DFT results

SnSi$_4$C$_5$ [R3m], B substitutional on C (B$_\text{C}$) (site 5 of 5), 1 out of 15 | SevenNet-l3i5 (machine-learned potential) | substitution energy: 1.39 eV